First-principles data

1. ScRu2CoGa4 (R-3m), Ir substituting for Co, 1 in 4: GGA-PBEsol density of states within about 0.4 eV of the Fermi energy 0.409 states/eV per atom
2. monoclinic WMo<sub>2</sub>SSe<sub>5</sub> (Cm, No. 8), two-dimensional structure, 1 monolayer: HSE06+D3 calculated min. direct gap 2.084 eV
3. Sn3Ge4Se2Te5 (Cm), neutral Ge vacancy (site 1 of 4), 42-atom cell, from the pure elements: DFT-LDA (remark: doubtful: it includes the strain energy of another functional's geometry) defect formation enthalpy ΔH<sub>f</sub> 0.63 eV
4. tetragonal BaMg<sub>2</sub>AuZn(100) (I4mm, No. 107), 4.5-Å-thick slab: r2SCAN meta-GGA density of states within about 0.2 eV of the Fermi energy 0.631 states/eV per atom
5. tetragonal SrCuPtGe<sub>2</sub>(100) (I-4m2, No. 119), 12.9-Å-thick slab: mTASK density of states within about 0.2 eV of the Fermi energy 0.361 states/eV per atom
6. TbRu2P2 (I4/mmm), (100) surface, 6.0 Å film: PBEsol+DMFT maximum long-time d-shell magnetic moment in the paramagnetic phase 0.110 Bohr magnetons, maximum short-time (τ = 0) d-shell moment 1.451 Bohr magnetons, quasiparticle mass renormalisation 1.115
7. triclinic ordered Cd<sub>0.125</sub>Hg<sub>0.875</sub>S<sub>0.375</sub>Te<sub>0.625</sub> (P1, No. 1), neutral Hg vacancy (site 4 of 7), 32-atom supercell, referenced to the pure elements: PET-MAD-S 1.6 (machine-learned potential) defect formation enthalpy ΔH<sub>f</sub> 1.42 eV
8. HfZr3Au2 (P4mm), (110) surface, 6.9 Å film: HSE06 hybrid DFT calculated energy band gap 0.00 eV
9. monoclinic OsSbTe(100) (P2<sub>1</sub>/c, No. 14), 12.1-Å-thick slab: HSE06 hybrid DFT calculated energy band gap 0.55 eV
10. HfZrSnN (P-6m2), neutral Zr interstitial, 32-atom cell, from the pure elements: r2SCAN+SOC (remark: doubtful: it includes the strain energy of another functional's geometry) defect formation enthalpy ΔH<sub>f</sub> 5.51 eV
11. monoclinic Y<sub>4</sub>InGaO (Pm, No. 6): r2SCAN meta-GGA density of states within about 0.4 eV of the Fermi energy 0.500 states/eV per atom, enthalpy of mixing ΔH<sub>mix</sub> from the P21/m end members Y<sub>4</sub>In<sub>2</sub>O and Y<sub>4</sub>Ga<sub>2</sub>O 13.86 meV/atom
12. Nb6CN2, (10-10) film, about 9 Å thick (on the ordered crystal's own axes): optPBE-vdW density of states within about 0.2 eV of the Fermi energy 0.720 states/eV per atom